Computed values

Calculations on trigonal Pd3ScY2 [P-3m1, #164] with r²SCAN yield a bulk elastic modulus of 101 GPa. With r²SCAN, we obtain for tetragonal barium molybdate(VI) an average QTAIM atomic volume of Ba of 23.9 Å³, an average QTAIM atomic volume of Mo of 10.5 Å³ and an average QTAIM atomic volume of O of 16.5 Å³. Calculations on monoclinic PbCPH6Br3 [Pm, #6] with r2SCAN+rVV10 yield an average electron effective mass of 0.31 mₑ. With r²SCAN, we obtain for monoclinic ZrY2Cs2S6 [C2/m, #12] a r2SCAN band gap before spin-orbit correction of 2.27 eV.